Formula & Space group & Case & Functional & Remark & Top optical phonon [cm-1] \\
\hline
Zr2AuC & R-3m & - & PBEsol & without LO-TO splitting & 539 \\
YSc3Al4Pb4 & Cm & - & PBEsol & without LO-TO splitting & 273 \\
MgYAlSn2 & P3m1 & with the lattice vectors of MgYAlGe2 & HSE06 & without LO-TO splitting & 326 \\
LaNiRuGe2 & I-4m2 & - & r²SCAN & without LO-TO splitting & 275 \\
Nb3Ru4Cu & I4/mmm & -3.6% (001) biaxial strain & r²SCAN & without LO-TO splitting & 281 \\
ScNi4Ag & F-43m & - & PBEsol & without LO-TO splitting & 367 \\
SrNiSi & P4/nmm & +0.5% (001) biaxial strain & CHGNet 0.3.0 (machine-learned potential) & doubtful: it relaxed to a cell whose proportions differ from the given one's by over 8%; without LO-TO splitting & 262 \\
ScHfTaO6 & P42nm & - & r²SCAN & without LO-TO splitting & 836 \\
Cd3ZnS2Te2 & P3m1 & - & HSE06 & without LO-TO splitting & 307 \\
CaLaRhPt & Amm2 & with the lattice vectors of CaLaRhNi & r²SCAN & without LO-TO splitting & 200 \\
AgPdZn2 & P4/mmm & - & PET-OMAD-S (machine-learned potential) & doubtful: it relaxed to a cell whose proportions differ from the given one's by over 8%; without LO-TO splitting & 204 \\
Sr2Ge3Al & P-6m2 & - & MACE-MPA-0 (machine-learned potential) & without LO-TO splitting & 270 \\